Computed values

## NiTi2O5 (space group Cmcm)
r2SCAN+U results
incompressibility: 185 GPa

## zirconium diarsenide (space group I4/mcm, tetragonal), (110)-oriented surface, sites: 2
the study of adsorption in the RPA (on RPBE's orbitals and structures) results
ΔE_RPA(top − best non-top site) for CO: -0.42 eV

## Ti9SbS16 (space group P-3m1)
DFT-r2SCAN results
enthalpy of formation: -1.46 eV/atom

## Sr2TaN3 (space group C2/c, monoclinic)
DFT-r2SCAN results
D_calc: 6.20 g/cm³
energy above the lowest-energy combination of other phases: -154 meV/atom
cohesion energy: 5.66 eV/atom

## cadmium silicon diphosphide (space group I-42d, tetragonal), (110)-oriented surface
r2SCAN+rVV10 results
ionization potential (IP): 5.75 eV

## NiTe3 (space group C2/m, monoclinic), (001)-oriented surface, treated as non-magnetic
r2SCAN+rVV10 results
surface formation energy: 0.29 J/m^2

## Zn2SnGeN4 (space group Pmn21, orthorhombic)
DFT-r2SCAN results
high-frequency dielectric constant ε∞ (r2SCAN): 6.27

## Mn3Rh4PdAgIn3 (space group P4/nmm, tetragonal)
DFT-r2SCAN results
D_calc: 9.89 g/cm³
energy above the lowest-energy combination of other phases: 8 meV/atom
cohesion energy: 4.26 eV/atom
DOS(EF): 0.25 per eV per atom

## RhPd2Au3Be4 (space group Amm2, orthorhombic)
DFT-r2SCAN results
D_calc: 12.45 g/cm³
energy above the lowest-energy combination of other phases: 69 meV/atom
cohesion energy: 4.28 eV/atom
DOS(EF): 0.20 per eV per atom

## Tb2CdS4 (space group Pnma, orthorhombic), (001)-oriented surface
DFT-r2SCAN results
remark: perhaps lowered by a distortion
surface formation energy: 0.74 J/m^2

## chalcopyrite zinc silicon diarsenide (space group I-42d, tetragonal)
G₀W₀@r2SCAN (with r2SCAN's spin-orbit coupling added) results
calculated G₀W₀+SOC gap difference Eg(direct) − Eg(fundamental): 0.00 eV

## MnCoAs (space group Pnma, orthorhombic)
DFT-r2SCAN results
incompressibility: 90 GPa